As measured, CoSn3 (phase not stated) has a band gap of 0 eV (metallic, no gap). According to r²SCAN, CoSn<sub>3</sub> (No. 142) has a calculated band gap of 0.0 eV.

At the r²SCAN level, Al<sub>5</sub>As<sub>3</sub>S<sub>3</sub> (No. 25) shows a bulk modulus of 52 GPa.

According to r²SCAN, HfPtAl (No. 189) has a net moment of 0.0 μB/atom.

According to r²SCAN, Ca<sub>3</sub>Al<sub>3</sub>N<sub>5</sub> (No. 2) has an electronic permittivity by r2SCAN of 4.80.

According to r²SCAN, wurtz-stannite Cu<sub>2</sub>HgSiS<sub>4</sub> has a bulk modulus of 79 GPa.

At the r²SCAN level, Nb<sub>3</sub>N<sub>2</sub> (No. 71) shows an energy of formation of -1.1 eV/atom.

Experimentally, Sc2O3 (Ia-3) has a density of 3.864 g/cm³ (powder, given as specific gravity). At the SCAN level, scandium oxide (Sc<sub>2</sub>O<sub>3</sub>) (No. 167) shows a density of 3.94 g/cm³.

At the r²SCAN+rVV10 level, Cs2Ba2O3 (P21/c) shows a density of 5.16 g/cm³, an energy above competing phases of 41 meV/atom and a cohesive energy of 4.17 eV/atom.

According to r²SCAN+DMFT at 600 K with a fixed double counting, NaCu<sub>3</sub>Ni<sub>4</sub>O<sub>12</sub> (No. 204) (double counting: fixed, bands: r2scan, kelvin: 600) has a magnetic ions' share of the states at the poorer edge of the gap by DMFT, taken as 0 if there is no gap or a wide band sets it of 0.00 %.

According to G0W0@HSE06, barium trimolybdate (BaMo<sub>3</sub>O<sub>10</sub>) (No. 14) has a least direct gap by G0W0 from HSE06 of 4.62 eV and an excess of the least direct gap over the band gap by G0W0 from HSE06 of 0.03 eV.

According to HSE06, with r²SCAN's spin-orbit correction, Ag2I3Br (P21/m) has a calculated band gap in the cell of 1.25 eV.

According to diffusion Monte Carlo on cohesion (with LDA's fixed nodes), ordered Sc<sub>0.125</sub>Al<sub>0.875</sub>N (No. 8) has a cohesive energy by diffusion Monte Carlo of 5.86 eV per atom.